{"formula": "4H-SiC", "sg": "P63mc", "case": "Ag on Si's site, 4H polytype, charge -2, spin 1/2, on the hexagonal site of Si, about C1 symmetry, nucleus: Si with 4 C at 1.83 to 1.90 Å, 4.94 Å from the atom with the most spin", "xc": "DD-PBE0 on HSE06 geometries", "net spin within the atom's Voronoi cell [electrons]": 0.017}
{"formula": "m-hafnium(IV) oxide", "case": "complex of tungsten substituting for hafnium and zirconium substituting for hafnium, charge 0, spin 1, about C1 symmetry, nucleus: Hf with 7 O at 2.04 to 2.25 Å, 3.42 Å from the atom with the most spin", "xc": "PBEsol on HSE06 geometries", "net spin within the atom's Voronoi cell [electrons]": 0.011}
{"formula": "HfZrO4", "sg": "Pc", "case": "Ag on Hf's site, polar orthorhombic phase, Hf and Zr in alternate (001) planes, charge +1, spin 1, about C1 symmetry, nucleus: Zr with 7 O at 2.02 to 2.26 Å, 4.37 Å from the atom with the most spin", "xc": "HSE06 hybrid DFT", "remark": "a lower, rearranged state exists", "net spin within the atom's Voronoi cell [electrons]": -0.014, "net s-electron spin within the atom's projector augmented-wave sphere [electrons]": -0.003, "d contribution to the site's PAW-sphere spin magnetisation [electrons]": -0.010}
{"formula": "gallium monophosphide", "case": "copper substituting for gallium, charge -1, spin 1/2, about C1 symmetry, nucleus: P with 1 Cu at 2.29 Å and 3 Ga at 2.32 to 2.35 Å, 2.29 Å from the atom with the most spin", "xc": "PBEsol on HSE06 geometries", "net spin within the atom's Voronoi cell [electrons]": 0.050}
{"formula": "hexagonal lanthanum sesquioxide", "case": "complex of aluminum substituting for lanthanum and yttrium substituting for lanthanum, charge -1, spin 1/2, about Cs symmetry, nucleus: La with 7 O at 2.36 to 2.72 Å, 6.96 Å from the atom with the most spin", "xc": "PBEsol on HSE06 geometries", "net spin within the atom's Voronoi cell [electrons]": 0.006}